DFT (r2SCAN) run on Sr3BCNCl2 [Pnma, #62], 300 K finished: median phonon mean free path for heat conduction = 7.4 nm, median speed of heat-carrying phonons = 2.0 km s⁻¹, median τ_ph (heat carriers) = 3.9 ps
DFT (r2SCAN) run on scheelite strontium tungstate, 300 K finished: median phonon mean free path for heat conduction = 19 nm, median speed of heat-carrying phonons = 2.2 km s⁻¹, median τ_ph (heat carriers) = 8.2 ps
DFT (r2SCAN) run on SrGa2P2 [P63/mmc, #194], 600 K finished: median phonon mean free path for heat conduction = 22 nm, median speed of heat-carrying phonons = 2.8 km s⁻¹, median τ_ph (heat carriers) = 9.1 ps
DFT (r2SCAN) run on Y3AlVS7 [P63, #173], 300 K finished: median phonon mean free path for heat conduction = 38 nm, median speed of heat-carrying phonons = 2.8 km s⁻¹, median τ_ph (heat carriers) = 9.9 ps
DFT (r2SCAN) run on Sm2Be2GeO7 [P-421m, #113], 300 K finished: median phonon mean free path for heat conduction = 110 nm, median speed of heat-carrying phonons = 3.5 km s⁻¹, median τ_ph (heat carriers) = 24 ps
DFT (r2SCAN) run on Ag2MgSiS4 [I-42m, #121], 300 K finished: median phonon mean free path for heat conduction = 4.1 nm, median speed of heat-carrying phonons = 1.9 km s⁻¹, median τ_ph (heat carriers) = 2.7 ps
r²SCAN+U run on ScVSbO6 [C2/c], at 300 K finished: median phonon mean free path for heat conduction = 41 nm, median speed of heat-carrying phonons = 3.6 km s⁻¹, median τ_ph (heat carriers) = 8.2 ps
DFT (r2SCAN) run on Zn3BeS4 [R3m, #160], 600 K finished: median phonon mean free path for heat conduction = 63 nm, median speed of heat-carrying phonons = 2.9 km s⁻¹, median τ_ph (heat carriers) = 21 ps